Task: estimate the r2SCAN+rVV10 result for a-Sn₂₇.₄Si₄.₁Zn₂.₇O₆₅.₈ (remark: a learned potential made the glass; this method failed its lab check; its conductivities tend to be low).
Answer: κAF at 100 K 0.403 W m⁻¹ K⁻¹, κAF at 150 K 0.536 W m⁻¹ K⁻¹, κAF at 200 K 0.629 W m⁻¹ K⁻¹, κAF at 250 K 0.693 W m⁻¹ K⁻¹, κAF at 400 K 0.794 W m⁻¹ K⁻¹ and κAF at 500 K 0.825 W m⁻¹ K⁻¹

Q: What does r2SCAN+rVV10 give for amorphous germanium-tellurium-selenium (40 at.% Ge, 22 at.% Te and 38 at.% Se) (remark: a learned potential made the glass; this method failed its lab check; its conductivities tend to be low)?
A: The κAF at 100 K is 0.142 W m⁻¹ K⁻¹, the κAF at 150 K is 0.150 W m⁻¹ K⁻¹, the κAF at 200 K is 0.153 W m⁻¹ K⁻¹, the κAF at 250 K is 0.155 W m⁻¹ K⁻¹, the κAF at 400 K is 0.156 W m⁻¹ K⁻¹ and the κAF at 500 K is 0.157 W m⁻¹ K⁻¹.

Q: What does r2SCAN+rVV10 give for a-Hf₃₇.₄O₃₈.₂N₂₄.₄ (remark: a learned potential made the glass; this method failed its lab check; its conductivities tend to be low)?
A: The κAF at 600 K is 0.984 W m⁻¹ K⁻¹.

Task: estimate the r2SCAN+rVV10 result for a-Si₂₉.₆Mg₁₁.₅O₃₅.₃N₂₃.₆ (remark: a learned potential made the glass; this method failed its lab check; its conductivities tend to be low).
Answer: κAF at 600 K 1.42 W m⁻¹ K⁻¹

Task: estimate the r2SCAN+rVV10 result for amorphous Al59Ti29Zr12 oxide (remark: a learned potential made the glass; this method failed its lab check; its conductivities tend to be low).
Answer: κAF at 600 K 1.58 W m⁻¹ K⁻¹

Task: estimate the r2SCAN+rVV10 result for amorphous In58Ge23Mg19 oxide (remark: a learned potential made the glass; this method failed its lab check; its conductivities tend to be low).
Answer: κAF at 600 K 0.835 W m⁻¹ K⁻¹

Q: What does r2SCAN+rVV10 give for a-Zr₂₁.₈Al₇.₆Si₂.₈Hf₂.₄O₆₅.₄ (remark: a learned potential made the glass; this method failed its lab check; its conductivities tend to be low)?
A: The κAF at 600 K is 1.18 W m⁻¹ K⁻¹.

Q: What does r2SCAN+rVV10 give for a-Hf₂₃.₈Al₁₆.₅O₃₄.₆N₂₅.₁ (remark: a learned potential made the glass; this method failed its lab check; its conductivities tend to be low)?
A: The κAF at 100 K is 0.347 W m⁻¹ K⁻¹, the κAF at 150 K is 0.493 W m⁻¹ K⁻¹, the κAF at 200 K is 0.612 W m⁻¹ K⁻¹, the κAF at 250 K is 0.704 W m⁻¹ K⁻¹, the κAF at 400 K is 0.862 W m⁻¹ K⁻¹ and the κAF at 500 K is 0.914 W m⁻¹ K⁻¹.